DFT results

With optB88-vdW//rev-vdW-DF2, we obtain for the reaction Rh(C2H4)2(acac)* + H* → Rh(C2H4)2* + Hacac* on Rh(100) (Hacac: acetylacetone (enol), acac: acetylacetonate) (remark: the same calculation in rev-vdW-DF2 missed its lab check; the saddle is only one stage's, and another may be higher; DFT didn't follow the whole path) an activation energy relative to the separately adsorbed reactants of 1.17 eV. With optB88-vdW//rev-vdW-DF2, we obtain for the reaction MoH2Cp2* + H* → MoH2(Cp)* + CpH* on Mo(321) precovered with 10.8 H per nm² (cell cross-section 1.67 nm^2) (remark: the same calculation in rev-vdW-DF2 missed its lab check on clean surfaces' barriers; an adsorbate's ring lies on the surface, and has nearly left its metal; a lower path, on which other bonds change too, may exist; only an estimate, as no saddle converged) an activation energy relative to the separately adsorbed reactants of 1.86 eV. With optB88-vdW//rev-vdW-DF2, we obtain for the reaction of adsorbed Ir(CH2CHCH2)3 with adsorbed O to give adsorbed Ir(CH2CHCH2)2 and adsorbed CH2CH(CH2)O on Ir(211) pre-covered with 7.7 O atoms per nm² (cell cross-section 1.82 nm^2) (remark: the same calculation in rev-vdW-DF2 missed its lab check on clean surfaces' barriers; the barrier may be too low, as DFT didn't follow the whole path; DFT didn't follow the whole path) an activation energy relative to the separately adsorbed reactants of 2.94 eV.